Calculated properties

cubic Y2O3 (Ia-3), O self-interstitial complexed with a Ge-for-Y substitution (O_{i}–Ge_{Y}), charge 0, spin 1/2, on the Y site with 6 O at a mean 2.28 Å, about C1 symmetry, nucleus: Y with 7 O at 2.18 to 2.61 Å, 2.18 Å from the atom with the most spin; PBEsol on HSE06 geometries (remark: this charge is never the stable one; the isotropic part lacks core polarization); ⁸⁹Y isotropic hyperfine coupling constant 1.74 MHz; ⁸⁹Y uniaxial hyperfine constant (A∥ − a_iso)/2 -0.47 MHz
ordered Hf0.5Zr0.5O2 (Pc), Y-for-Zr substitution complexed with a C-for-O substitution (Y_{Zr}–C_{O}), polar orthorhombic phase, Hf and Zr in alternate (001) planes, charge +2, spin 1/2, on the O site with 2 Hf and 2 Zr at a mean 2.19 Å, about C1 symmetry, nucleus: Y with 7 O at 2.11 to 2.82 Å, part of the defect, 3.3 Å from the atom with the most spin; HSE06 (remark: the isotropic part lacks core polarization); ⁸⁹Y isotropic hyperfine coupling constant 0.43 MHz; ⁸⁹Y uniaxial hyperfine constant (A∥ − a_iso)/2 -0.06 MHz